DFT results

[HSEsol+SOC] Ti2PdNi3Al2 in P-4m2, +3% shear strain between [001] and [100]: calculated band gap = 0.00 eV
[SG4] NiAs-type PtSn: density of states within about 0.2 eV of the Fermi level = 0.359 states/eV per atom, mean Fermi velocity = 9.925 10⁵ m/s
[r2SCAN] ZnLa2 in P4/mmm: energy of formation = -0.22 eV/atom
[PBEsol+D3(BJ)] InAl3P2As2 in R3m, +1% biaxial strain in the (0001) plane: volume = 22.6 Å³/atom